Simulation summary

[r2SCAN+rVV10] SnGeS2Se2 in Pm, 2D sheet, 4-layer (remark: doubtful): VBM depth below vacuum = 5.58 eV
[HSEsol] RbCOF3 in P21/c, nitrogen incorporated on the oxygen sublattice, 1 out of 4: theoretical maximum gap around the Fermi energy = 3.384 eV, theoretical E_gap (HOMO-LUMO) = 2.837 eV, total magnetic moment per cell = 1 μB, maximum local spin moment = 0.585 μB
[DFT-HSE06] MoSSe, 2D sheet: electron affinity χ = 4.04 eV
[rev-vdW-DF2] Sn3C2Ge in P3m1, boron incorporated on the carbon sublattice (site 1 of 4), doped with 8.33% boron: DOS within ~0.4 eV of E_F = 0.142 states/eV per atom
[HSE03] SnGe in P3m1, manganese incorporated on the tin sublattice (site 3 of 4), 1 out of 16 (remark: doubtful: the moment doesn't fit the electron count, so bands are partly filled on this k-mesh): theoretical E_gap (HOMO-LUMO) = 0.000 eV, total magnetic moment per cell = 3.5 μB, maximum local spin moment = 4.160 μB
[DFT (LDA)] TiRuO4 in P-421m, (100) surface, 7.0 Å film (remark: doubtful: it includes the strain energy of another functional's geometry): γ_surf = 1.75 J m⁻²
[GW (G0W0@PBE)] AlInGa2O6 in R3: theoretical band gap = 4.45 eV
[DFT-HSE06] CoCrS2Br2, neutral Co vacancy in a sheet, 36-atom cell (remark: doubtful): total magnetic moment per cell = 15 μB
[DFT (LDA)] InGaSSe in R3m, 2D sheet, 4-layer: theoretical smallest valence-to-conduction band gap at the same k-point = 0.423 eV
[DFT-PBEsol] SnPtTe4(100) surface in C2/m, 16.4 Å thick film: electron work function = 4.58 eV
[DFT-PBEsol] orthorhombic tridymite (SiO2) in C2221, (110) surface plane, 4.4 Å thick film (remark: doubtful: it includes the strain energy of another functional's geometry): γ_surf = 0.56 J m⁻² [experiment: SiO2 (phase not stated): mean surface energy 0.287 J/m² (surface free energy in vacuo)]
[DFT-PBEsol] cubic perovskite BaPbO3: bulk elastic modulus = 112 GPa